First-principles data

Ru (P63/mmc), ordered alloy with Re on 1 of 16 Ru sites, neutral Ru15Re cell of symmetry P-6m2, in tension along [0001], other stresses relaxed; r2SCAN; lateral strain in the [2-1-10] direction at 1% elongation -0.2 %; lateral strain in the [2-1-10] direction at 2.5% elongation -0.5 %; lateral strain in the [2-1-10] direction at 5% elongation -1.0 %; lateral strain in the [2-1-10] direction at 7.5% elongation -1.3 %; lateral strain in the [2-1-10] direction at 8.8% elongation -1.5 %; lateral strain in the [2-1-10] direction at 10% elongation -1.6 %
NbN (Fm-3m, No. 225), under [211] uniaxial tensile stress; r2SCAN (remark: in r2SCAN the structure is unstable, or nearly so, even before it's strained); lateral strain in the [01-1] direction at 15% elongation -3.2 %; lateral strain in the [01-1] direction at 17.5% elongation -3.4 %; lateral strain in the [01-1] direction at 20% elongation -3.6 %; lateral strain in the [01-1] direction at 22.5% elongation -3.8 %; lateral strain in the [01-1] direction at 25% elongation -4.2 %; lateral strain in the [01-1] direction at 26.2% elongation -4.3 %